Computed values

Within MEAM (force field), Co2Ni3 [C2/m] is found to have a volume per atom of 11 Å³ per atom.